1. NdPaO4 [I41/amd]: r²SCAN energy of formation -3.93 eV per atom
2. Y2SnC [P63/mmc]: r2SCAN+rVV10 net moment 0.00 μB per atom
3. La3Ni4As4O2 [I4/mmm]: r2SCAN, from the Fermi surface mean plasma frequency 3.43 eV
4. NaAl5Ge [P4/nmm], wavelength: 633, thickness: 10: r2SCAN+rVV10 yellowness b* -4, chroma C* 4, share of sunlight that a flat surface absorbs 25 %, transmittance of daylight through a film 10 nm thick 7 %, width of the hyperbolic range of photon energy 1.09 eV, contrast of the reflectance between polarisations at 633 nm 8 points